r²SCAN gives Mg at the Ru/TiN coincidence phase boundary, (0001) plane of Ru against the N-terminated (111) plane of TiN (lowest-energy site, one solute atom per 1.01 nm², 16:13 surface unit cell match, twist angle 13.9°, TiN strain 0.3% and 0.3%) (remark: an idealized interface, with no sites tried inside the TiN) a shortest Mg-N distance from the solute of 2.14 Å, a shortest Mg-Ru distance from the solute of 2.72 Å, a shortest Mg-Ti distance from the solute of 2.93 Å, a Bader charge of the Mg solute of 1.66 e and a Voronoi volume of the Mg solute of 12.9 Å³.